According to r²SCAN+D3(BJ), rhombohedral KRbSn2O3 [#166] (remark: doubtful: it includes the strain energy of another functional's geometry) has an energy of mixing ΔE_mix (reference states: Rb2Sn2O3 and K2Sn2O3, both in space group R-3m) of 2.311 meV/atom.